Calculated properties

[vdW-DF-cx] Ba1 Cl6 Ge2 [C2/m]: mean atomic volume = 28.8 Å3/atom
[r²SCAN] YNi4In [F-43m]: mean atomic volume = 14.2 Å3/atom
[r2SCAN+rVV10] NaLaSe2 [R-3m]: mean atomic volume = 28.0 Å3/atom
[rev-vdW-DF2] calcium mercury bromide (Ca2HgBr6) [R-3]: mean atomic volume = 31.4 Å3/atom